DFT results

1. barium pyroarsenate [#74]: SevenNet-l3i5 (machine-learned potential) average volume per atom 13.7 Å^3/atom
2. W2Co3Al [#65], -2.4% equibiaxial strain in (001): HSE06 average volume per atom 11.9 Å^3/atom